Calculated properties

Within LDA, NbNiSi$_{3}$ (No. 65) is found to have a formation energy per atom of -0.36 eV atom⁻¹.

Within HSEsol, Pb2Cu2Cr2TeS5 (Pm) is found to have a calculated band gap of 0.75 eV.

Within rev-vdW-DF2, PtTaF$_{6}$ (No. 12) (under biaxial strain of -3.6% in the (100) plane) is found to have a calculated band gap of 0.00 eV.

cubic YOH (F-43m) was studied in r²SCAN, where its V/N equals 12.2 Å³/atom.